Simulation summary

Calculations on a P interstitial in rhodium (Fm-3m, cubic) (p(P2) = 1 bar, compound formation neglected) with r²SCAN+rVV10 on rescaled r²SCAN geometries (remark: not checked against measurements) yield a log10 of the phosphorus solubility (atoms per host atom) at 100 °C of -2.0, a log10 of the phosphorus solubility (atoms per host atom) at 400 °C of -3.4 and a log10 of the phosphorus solubility (atoms per host atom) at 800 °C of -4.0.